## intergranular S in bcc Mo (Σ19 (116)[1-10] symmetric tilt boundary), 1.63 at/nm² of solute
DFT-PBEsol results
remark: the same calculation in r2SCAN missed its lab check
ΔE_seg of the lowest-energy segregation site vs. the most stable bulk Mo site (negative = favourable): -3.01 eV